| compound | symmetry | case | theory | remark | binding energy of the complex (positive if association is favoured) [eV] |
|---|---|---|---|---|---|
| copper (Cu) | Fm3̄m, No. 225 | Ti-Cl complex formed by replacing two Cu atoms with one Ti and one Cl, 108-site supercell, 2.35 Å apart, on lattice sites 2.53 Å apart, sharing 4 host neighbours | PBEsol on rescaled r2SCAN geometries | the same calculation in r2SCAN missed its lab check on indium's pairs in Cu and Ag | 0.243 |